| Formula | Space group | Case | Theory | Result |
|---|---|---|---|---|
| BaSrTiSnO₆ | No. 47 | - | GGA-PBEsol | directional harmonic mean hole mass ⟨1/m_h*⟩⁻¹ 1.066 m_e |
| O3-type sodium chromium disulfide | - | point defect Vac_{Cr}⁰, 28-atom cell | r²SCAN+rVV10 | net spin magnetization integrated over the cell 15 μ_B; largest atomic spin magnetic moment 2.632 μ_B |